First-principles data

When HfZrNbN3 (space group P63mc) is calculated with PET-OMat-S (machine-learned potential) (remark: without LO-TO splitting), the top zone-centre optical mode is 641 cm^-1.

We ran HSE06 hybrid DFT on tetragonal NiTa₇ (space group P4/mmm) (remark: without LO-TO splitting) and found that its top zone-centre optical mode is 198 cm^-1.

When CoPd3 (space group P4/mmm) (+1% biaxial strain in the (001) plane) is calculated with MEAM (force field) (remark: without LO-TO splitting), the top zone-centre optical mode is 300 cm^-1.

When tetragonal Hg₄S₂SeTe (space group P-4m2) is calculated with PET-MAD-S 1.6 (machine-learned potential) (remark: without LO-TO splitting), the top zone-centre optical mode is 227 cm^-1.

We ran MACE-MPA-0 (machine-learned potential) on tetragonal SrFeN (space group P4/nmm) (remark: doubtful: it relaxed to a cell whose proportions differ from the given one's by over 8%; without LO-TO splitting) and found that its top zone-centre optical mode is 674 cm^-1.

We ran DFT (PBEsol) on cubic LiScAuTl (space group F-43m) (remark: without LO-TO splitting) and found that its top zone-centre optical mode is 329 cm^-1.

When tetragonal BaLa₂Zn₃ (space group P4/mmm) is calculated with DFT (PBEsol) (remark: without LO-TO splitting), the top zone-centre optical mode is 122 cm^-1.

We ran DFT (PBEsol) on KCuTe (space group P-6m2) (remark: without LO-TO splitting) and found that its top zone-centre optical mode is 188 cm^-1.